1. Zn-doped InAs (F-43m, 6.25% of In sites substituted, 1.1×10²¹ cm⁻³), periodically arranged neutral dopants, cell fixed to the undoped r2SCAN+rVV10 one: r2SCAN (remark: the same calculation in HSE06 missed its lab check) Δm*_opt/m*_opt due to SOC (undoped host, rigid bands, same p) 20 %
2. Si3Ge (P-4m2) with In on 0.694% of the Si sites (2.5×10²⁰ cm⁻³), ordered alloy, periodic array of neutral dopants, site beside 2 Si and 2 Ge, at the undoped r2SCAN lattice, site symmetry mm2: r2SCAN (remark: the same calculation in HSE06 missed its lab check; another form is close in energy, and other methods may prefer it) Δm*_opt/m*_opt due to SOC (undoped host, rigid bands, same p) 11 %
3. Mo-site-doped 2H-MoSe2 (P63/mmc) with an atomic ratio Re/(Mo + Re) of 3.12% (5.0×10²⁰ cm⁻³), bulk layered material, neutral dopants in a periodic supercell, r2SCAN+rVV10 lattice constants of the pristine host: r2SCAN on r2SCAN+rVV10 geometries (remark: the same calculation in HSE06 missed its lab check) [m_opt(SOC) − m_opt(no SOC)]/m_opt(no SOC) for the rigid-band pristine host with the same number of electrons -1 %
4. InAs (F-43m) with Mg on 3.7% of the In sites (6.6×10²⁰ cm⁻³), periodic array of neutral dopants, at the undoped r2SCAN+rVV10 lattice: r2SCAN (remark: the same calculation in HSE06 missed its lab check) Δm*_opt/m*_opt due to SOC (undoped host, rigid bands, same p) 23 %
5. GaAs (F-43m) with Zn replacing 3.12% of the Ga atoms (6.9×10²⁰ cm⁻³), periodic charge-neutral doping, pristine r2SCAN lattice constants: r2SCAN (remark: the same calculation in HSE06 missed its lab check) Δm*_opt/m*_opt due to SOC (undoped host, rigid bands, same p) 23 %
6. InP (F-43m) with Si replacing 1.56% of the In atoms (3.1×10²⁰ cm⁻³), periodically arranged neutral dopants, cell fixed to the undoped r2SCAN+rVV10 one: r2SCAN (remark: the same calculation in HSE06 missed its lab check) [m_opt(SOC) − m_opt(no SOC)]/m_opt(no SOC) for the rigid-band pristine host with the same number of electrons 0.0 %
7. β-Ga2O3 (C2/m) with F on 5.56% of the O sites (3.2×10²¹ cm⁻³), periodic array of neutral dopants, site beside 3 Ga (1 of them tetrahedral), at the undoped r2SCAN lattice, site symmetry m: r2SCAN (remark: the same calculation in HSE06 missed its lab check; another form is close in energy, and other methods may prefer it) [m_opt(SOC) − m_opt(no SOC)]/m_opt(no SOC) for the rigid-band pristine host with the same number of electrons 0.0 %
8. 2H-WS2 (space group P63/mmc) doped with 2.3×10²¹ cm⁻³ arsenic occupying 6.25% of the sulfur sites, bulk layered material, neutral dopants in a periodic supercell, r2SCAN+rVV10 lattice constants of the pristine host: r2SCAN on r2SCAN+rVV10 geometries (remark: the same calculation in HSE06 missed its lab check) Δm*_opt/m*_opt due to SOC (undoped host, rigid bands, same p) 0.0 %
9. 3C-SiC (F-43m) with As on 1.56% of the Si sites (7.6×10²⁰ cm⁻³), periodic array of neutral dopants, at the undoped r2SCAN lattice: r2SCAN (remark: the same calculation in HSE06 missed its lab check) [m_opt(SOC) − m_opt(no SOC)]/m_opt(no SOC) for the rigid-band pristine host with the same number of electrons 0.0 %
10. fluorine-doped SnO2 (space group P42/mnm) with 2.08% of the oxygen substituted (1.1×10²¹ dopant atoms/cm³), periodic charge-neutral doping, pristine r2SCAN lattice constants: r2SCAN (remark: the same calculation in HSE06 missed its lab check) [m_opt(SOC) − m_opt(no SOC)]/m_opt(no SOC) for the rigid-band pristine host with the same number of electrons 0.0 %
11. bulk Ge (Fd-3m) containing P_Ge defects at a site fraction of 0.463% (2.0×10²⁰ cm⁻³), periodic array of neutral dopants, at the undoped r2SCAN lattice, conduction band edge taken at L: r2SCAN (remark: the same calculation in HSE06 missed its lab check) [m_opt(SOC) − m_opt(no SOC)]/m_opt(no SOC) for the rigid-band pristine host with the same number of electrons 0.0 %
12. InP (F-43m) with Sn replacing 3.7% of the In atoms (7.3×10²⁰ cm⁻³), periodically arranged neutral dopants, cell fixed to the undoped r2SCAN+rVV10 one: r2SCAN (remark: the same calculation in HSE06 missed its lab check) [m_opt(SOC) − m_opt(no SOC)]/m_opt(no SOC) for the rigid-band pristine host with the same number of electrons 1 %
13. molybdenum-doped SnO2 (space group P42/mnm) with 6.25% of the tin substituted (1.7×10²¹ dopant atoms/cm³), periodic charge-neutral doping, pristine r2SCAN lattice constants: r2SCAN (remark: the same calculation in HSE06 missed its lab check; dopant states pin the Fermi level, so the carrier count is an estimate) [m_opt(SOC) − m_opt(no SOC)]/m_opt(no SOC) for the rigid-band pristine host with the same number of electrons 0.0 %
14. ZnO (P63mc) with Y on 6.25% of the Zn sites (2.6×10²¹ cm⁻³), periodic array of neutral dopants, at the undoped r2SCAN lattice: r2SCAN (remark: the same calculation in HSE06 missed its lab check) [m_opt(SOC) − m_opt(no SOC)]/m_opt(no SOC) for the rigid-band pristine host with the same number of electrons 0.0 %
15. Si (Fd-3m) with Bi on 1.85% of the Si sites (9.2×10²⁰ cm⁻³), periodic array of neutral dopants, at the undoped r2SCAN lattice: r2SCAN (remark: the same calculation in HSE06 missed its lab check) [m_opt(SOC) − m_opt(no SOC)]/m_opt(no SOC) for the rigid-band pristine host with the same number of electrons 0.0 %
16. SiGe (F-43m) with Al replacing 3.7% of the Si atoms (8.7×10²⁰ cm⁻³), long-range-ordered alloy, regularly spaced neutral dopants, constrained to the pristine r2SCAN cell: r2SCAN (remark: the same calculation in HSE06 missed its lab check) Δm*_opt/m*_opt due to SOC (undoped host, rigid bands, same p) 8 %
17. β-Ga2O3 (C2/m) with Nb on 8.33% of the Ga sites (3.2×10²¹ cm⁻³), periodic array of neutral dopants, site beside 6 O, at the undoped r2SCAN lattice, site symmetry m: r2SCAN (remark: the same calculation in HSE06 missed its lab check; dopant states pin the Fermi level, so the carrier count is an estimate) [m_opt(SOC) − m_opt(no SOC)]/m_opt(no SOC) for the rigid-band pristine host with the same number of electrons 0.0 %
18. GaN (P63mc) at a doping level of 2.7×10²¹ cm⁻³ (6.25% substitution of Ga by Ge), periodic charge-neutral doping, pristine r2SCAN lattice constants: r2SCAN (remark: the same calculation in HSE06 missed its lab check) [m_opt(SOC) − m_opt(no SOC)]/m_opt(no SOC) for the rigid-band pristine host with the same number of electrons 0.0 %
19. GaAs (F-43m) with C replacing 3.12% of the As atoms (6.9×10²⁰ cm⁻³), periodic charge-neutral doping, pristine r2SCAN lattice constants: r2SCAN (remark: the same calculation in HSE06 missed its lab check) Δm*_opt/m*_opt due to SOC (undoped host, rigid bands, same p) 23 %